Ti2AlN MAX phase, neutral carbon in an interstitial position (C_i), 32-atom supercell, elemental reference states | r2SCAN (remark: doubtful: it includes the strain energy of another functional's geometry) | formation energy: 1.41 eV
ordered GaSe0.5S0.5 (space group P-6m2), neutral gallium vacancy defect (VGa) (next to 1 Ga and 3 S), 32-atom supercell, elemental reference states | PBEsol+D3(BJ) (remark: doubtful: it includes the strain energy of another functional's geometry) | formation energy: 3.42 eV
germanium (space group P4_32_12), neutral fluorine in an interstitial position (F_i), 24-atom supercell, elemental reference states | PBE | formation energy: -1.99 eV
half-Heusler AuMnSn, neutral tin vacancy defect (VSn), 24-atom supercell, elemental reference states | r2SCAN | formation energy: 2.34 eV
ordered Si0.5Sn0.25Ge0.25 (space group P-4m2), neutral antisite germanium on the silicon sublattice (GeSi), 32-atom supercell, elemental reference states | optB86b-vdW (remark: doubtful: it includes the strain energy of another functional's geometry) | formation energy: -0.18 eV
diamond cubic silicon, neutral vacancy (VSi), 54-atom supercell, elemental reference states | PBEsol (remark: doubtful) | formation energy: 3.04 eV; vs experimental value: Si (Fd-3m): vacancy formation energy = 4 eV (high-purity bulk, sealed in hydrogen atmosphere)
TiVGe2Si2 (space group F222), neutral Ge-on-Ti antisite, 36-atom cell, from the pure elements | r2SCAN | formation energy: 5.30 eV
IrPt2Ni5Si8 (space group Pm), neutral antisite platinum on the nickel sublattice (PtNi) (site 2 of 5), 32-atom supercell, elemental reference states | LDA (remark: doubtful: it includes the strain energy of another functional's geometry) | formation energy: -0.29 eV
pyrite-type osmium diselenide, neutral selenium vacancy defect (VSe), 24-atom supercell, Os-rich conditions | rev-vdW-DF2 (remark: doubtful: it includes the strain energy of another functional's geometry) | formation energy: 4.21 eV
CoPtNi (space group P3m1), neutral Co-on-Pt antisite, 27-atom cell, from the pure elements | PBEsol | formation energy: -0.01 eV
Ru2CoNiAl4 (space group R-3m), neutral antisite cobalt on the aluminum sublattice (CoAl) (14-fold site), 32-atom supercell, elemental reference states | PET-OMat-S (machine-learned potential) | formation energy: 2.05 eV
ordered Mg0.5Cd0.5Sc2Al (space group R-3m), neutral antisite scandium on the cadmium sublattice (ScCd), 32-atom supercell, elemental reference states | LDA | formation energy: 1.09 eV
Ga3Al3P5As (space group P1), neutral aluminum vacancy defect (VAl) (next to 1 As and 3 P), 24-atom supercell, elemental reference states | MS2 (remark: doubtful: it includes the strain energy of another functional's geometry) | formation energy: 5.12 eV
ScIn4AlN6 (space group Cm), neutral antisite aluminum on the indium sublattice (AlIn) (site 3 of 4), 36-atom supercell, elemental reference states | PBE | formation energy: -2.55 eV
TiTaNbC3 (space group I4mm), neutral antisite titanium on the tantalum sublattice (TiTa), 30-atom supercell, elemental reference states | PBEsol | formation energy: -0.50 eV
TaMoN2 (space group P-6m2), neutral antisite molybdenum on the tantalum sublattice (MoTa), 36-atom supercell, elemental reference states | r²SCAN+rVV10 (remark: doubtful: it includes the strain energy of another functional's geometry) | formation energy: 1.35 eV